## HfSn3S5Se3 (Pm, no. 6), ultrathin sheet, 1L
HSE06+D3 results
energy of cleavage: 0.20 J m-2

## NiNb2S6 (C2/m), sheet, 2 layers
LDA results
energy of cleavage: 0.35 J m-2

## strontium iodide (R-3m, no. 166), ultrathin sheet, 1L
r2SCAN+D4 results
energy of cleavage: 0.11 J m-2

## TeSe2 (C2), sheet, 3 layers
r2SCAN+D3(BJ) results
energy of cleavage: 0.39 J m-2

## Nb2WMo2S10 (Cm, no. 8), ultrathin sheet, 2-layer
rVV10 results
energy of cleavage: 0.52 J m-2

## V2O5 (C2/m), sheet, 1 layer
r2SCAN+D3(BJ) results
energy of cleavage: 0.50 J m-2

## WMo2SSe5 (Cm, no. 8), ultrathin sheet, 2-layer
r2SCAN+D3(BJ) results
energy of cleavage: 0.46 J m-2

## SnTiNb2S8 (C2), sheet, 1 layer
rVV10 results
energy of cleavage: 0.42 J m-2

## 12H polytype of cadmium iodide (P-3m1, no. 164), ultrathin sheet, 3-layer
PET-MAD-S 1.6+D3(BJ) (machine-learned potential) results
energy of cleavage: 0.23 J m-2

## Bi2Te3-type indium(III) telluride, ultrathin sheet, 1L
r2SCAN+D3(BJ) results
energy of cleavage: 0.35 J m-2

## VPtSe3Te (Pm, no. 6), ultrathin sheet, 2-layer
r2SCAN+D3(BJ) results
energy of cleavage: 0.47 J m-2

## SnWMoS6 (Cm), sheet, 1 layer
HSE06+D3 results
energy of cleavage: 0.30 J m-2

## WMo2S6 (Cm, no. 8), ultrathin sheet, 4-layer
r2SCAN+D3(BJ) results
energy of cleavage: 0.47 J m-2

## In2TeS (R3m, no. 160), ultrathin sheet, 3-layer
r2SCAN+D3(BJ) results
energy of cleavage: 0.28 J m-2

## CrS2 (R3m), sheet, 4 layers
rVV10 results
energy of cleavage: 0.48 J m-2

## NbWSSe3 (Pmn2_1, no. 31), ultrathin sheet, 4-layer
r2SCAN+D3(BJ) results
energy of cleavage: 0.51 J m-2